First-principles data

Crystal; Space group; Case; Method; Near-Fermi-level density of states (DOS, window half-width ≈ 0.2 eV) [states/eV per atom]
NiBiTe; Pmn2_1, orthorhombic; (110) facet, film thickness 12.7 Å; HSE06; 0.459
YRh2Zn2; P4/mbm, tetragonal; (100) facet, film thickness 10.8 Å; rev-vdW-DF2; 0.489
PtAu; P4/nmm; (110) surface, 7.9 Å film; WC; 0.862
ZrCoGe; Pnma, orthorhombic; (100) facet, film thickness 13.0 Å; HSEsol; 0.470
V2Mo13; P-1, triclinic; (100) facet, film thickness 10.2 Å; BLYP; 0.769
Ba6NiAu; P-31c, trigonal; (10-10) facet, film thickness 13.3 Å; PBEsol; 0.899
Ti5Ru6Al; Immm, orthorhombic; (001) facet, film thickness 6.4 Å; HSE06; 0.422
NbMo3S4Se4; Cm, monoclinic; freestanding sheet, 2-layer stack; HSE06+D3(BJ); 0.208